First-principles data

* α-cristobalite SiO₂(101) surface with a single-silanol density of 4.9 nm⁻², reaction O-Mo(NtBu)2(NMe2)* + H2O → O-Mo(NtBu)(NHtBu)(NMe2)(OH)* (addition across a double bond; following O-H* + Mo(NtBu)2(NMe2)2 → O-Mo(NtBu)2(NMe2)* + HNMe2; the grafted Mo is bonded to one O of the surface), in-plane supercell area 1.63 nm²: r2SCAN+rVV10 (remark: not checked against measurements) activation barrier relative to the adsorbed state 0.91 eV, TS energy vs. separated reactants 0.68 eV, energy barrier of the reverse step 0.77 eV, overall activation energy, largest rise from any state to a later one 0.91 eV